Computed values

1. CaGaGeH in P3m1, trigonal, biaxially strained by +2% in the (0001) plane, cell otherwise fixed: r²SCAN frequency of the lowest Γ-point optical mode (negative values denote imaginary frequencies) 130.5 cm⁻¹
2. BaPbMn2O6 in P-6m2, hexagonal: LDA max. atomic spin moment m_s 2.583 μ_B
3. B1 CsBr, pressurized to 2 GPa: GGA-PBEsol cell length a 6.917 Å, mass per unit volume 4.271 g/cm3, nearest-neighbor distance averaged over all atoms 3.459 Å, minimum distance from Cs to its nearest neighbors 3.459 Å, maximum first-shell Cs–neighbour separation r_max 3.459 Å, volume change -11.00 %; vs lab value: CsBr (Pm-3m) at ambient pressure: density 4.43 g/cm³ (298 K); CsBr (β, rock-salt, Fm-3m) at ambient pressure: a = 7.23 Å
4. ordered Mg0.5Zn0.5Se in Pmn21, orthorhombic: GGA-PBEsol (remark: without LO-TO splitting) highest phonon wavenumber at q = 0 (without LO–TO splitting) 296 cm⁻¹
5. h-BN in P63/mmc, -2.4% biaxial strain in the (0001) plane: vdW-DF-cx m_e* 0.45 m₀
6. Hg8S7Se in P3m1: PET-OMAD-S (machine-learned potential) incompressibility 57 GPa
7. zinc blende Si0.5Ge0.5: HSE06@PBE computed E_gap 1.14 eV; vs lab value: Si0.5Ge0.5 (alloy, amorphous): optical gap 1.45 eV (film, hydrogenated a-Si,Ge:H, about 50 at.% Ge, glow discharge, Tauc plot)
8. MgPbO2 in P4mm: rev-vdW-DF2 Hill shear modulus 15.17 GPa, Young's modulus (Voigt–Reuss–Hill average) 39.40 GPa, elastic modulus C11 114.5 GPa, elastic modulus C12 85.91 GPa, elastic modulus C13 13.58 GPa
9. zinc blende AlP, -1% (001) biaxial strain: r²SCAN ΔE vs. the undeformed cell 1.838 meV atom⁻¹, average of the two in-plane principal stresses (tension taken as positive) -1.437 GPa
10. Co2CuAl2 in P3m1, trigonal: MACE-MPA-0 (machine-learned potential) cell volume per atom 13.4 Å^3/atom
11. BiP in P63mc, hexagonal: GGA-PBEsol computed E_gap 0.00 eV
12. ordered CdS0.6Se0.4 in R3m, rhombohedral, -0.5% (11-20) biaxial strain: GGA-PBEsol m_h* (harmonic average over directions) 0.228 m₀, ΔE vs. the undeformed cell 0.310 meV atom⁻¹, average of the two in-plane principal stresses (tension taken as positive) -0.382 GPa
13. NaScO2 in I41/amd, tetragonal: MACE-MPA-0 (machine-learned potential) frequency of the lowest Γ-point optical mode (negative values denote imaginary frequencies) 107.2 cm⁻¹
14. AlGaHfMoO8 in Cm, +2.4% biaxial strain in the (010) plane, other dimensions held: GGA-PBEsol ΔE vs. the undeformed cell 15.47 meV atom⁻¹, average of the two in-plane principal stresses (tension taken as positive) 8.171 GPa
15. ordered PbZr0.5Ti0.5O3 in Cm, monoclinic: GGA-PBEsol cell length a 5.937 Å, unit cell dimension b 5.771 Å, cell length c 7.933 Å, mass per unit volume 7.936 g/cm3, nearest-neighbor distance averaged over all atoms 2.011 Å, conventional unit-cell parameter β 90.23 °
16. NaAg4P2 in R-3m, rhombohedral: SevenNet-0 (machine-learned potential) elastic modulus C44 13.33 GPa